RbCuO (#139); r2SCAN meta-GGA; G: 12 GPa; Young's modulus (Y): 33 GPa